DFT results

ordered Rb$_{0.6}$Na$_{0.4}$Br in #139, (001) biaxial strain, ε = +3%
functional: PBE+rVV10L
theoretical bandgap energy: 3.6 eV

4H-ZnS, +1.5% biaxial strain in (0001), no Poisson relaxation
functional: LDA
conduction-band effective mass: 0.17 m0
measured: unstrained ZnS (phase not stated): electron mass 0.28 m_e (300 K)

FePtNi$_6$ in #25
functional: PET-OMat-S (machine-learned potential)
lowest zone-center optical phonon frequency (negative if imaginary): 116.5 1/cm

K2OsCl5Br in I4mm, +3% biaxial strain in the (001) plane
functional: PBE
net magnetization: 0.2 Bohr magnetons per atom

NbZrS$_2$Te$_2$, 2D form, +1.2% in-plane biaxial strain
functional: r2SCAN
WF: 4.9 eV

Sr$_2$HfTiO$_6$ in #38, +3% biaxial strain in (001), no Poisson relaxation
functional: LDA
remark: doubtful
hole eff. mass (directional harmonic avg.): 1.439 m0

Ga$_4$AlP$_4$As in #44
functional: PBE+D3(BJ)
remark: doubtful: it includes the strain energy of another functional's geometry
enthalpy of formation: -0.4 eV/atom

zinc blende AlAs, uniaxial strain ε = +1.2% along [001]
functional: GFN1-xTB (tight binding)
energy difference ΔE with respect to the unstrained lattice: 0.466 meV per atom
σ$_{uniaxial}$ (tensile > 0): 0.602 GPa

ordered Si$_{0.5}$Ge$_{0.5}$ in #53, (001) biaxial strain, ε = -3%
functional: Tersoff (force field)
lowest zone-center optical phonon frequency (negative if imaginary): 118.6 1/cm

Ba1 O3 Y1 in Imma, #74
functional: SevenNet-l3i5 (machine-learned potential)
isotropic shear modulus μ (Hill approximation): 34.35 GPa
Young's modulus (Voigt–Reuss–Hill average): 91.86 GPa
Poisson's ratio ν$_H$ in the Hill approximation: 0.337
polycrystalline longitudinal sound velocity: 5.164 km s⁻¹
shear sound speed (polycrystalline): 2.560 km s⁻¹
Debye temperature from elastic constants: 330.3 K

PtCuGe$_2$ in #58
functional: PBEsol
crystallographic density D$_x$: 10.48 g/cm³
mean nearest-neighbour distance: 2.495 angstrom
unit-cell parameter a: 5.142 angstrom
cell length b: 6.406 angstrom
lattice parameter c: 3.885 angstrom
⟨d⟩ from the Pt site to its 8 NNs: 2.560 angstrom

Ga$_3$As$_2$Sb in #156
functional: SCAN
remark: doubtful: it includes the strain energy of another functional's geometry
enthalpy of formation: -0.3 eV/atom

Y$_2$PbZrO$_6$ in #155
functional: PBEsol
conduction-band effective mass: 0.94 m0

ε-Ag3Sn in Pmmn
functional: PBE+D3
theoretical bandgap energy: 0.0 eV
measured: band gap 0 eV (a metal, no gap)

monoclinic ZrO2 in P21/c, +3% biaxial strain in the (001) plane, other dimensions held
functional: PBE
conduction-band effective mass: 1.82 m0

HfSi$_5$N$_8$ in #6
functional: HSE06@PBE
theoretical smallest direct gap: 4.343 eV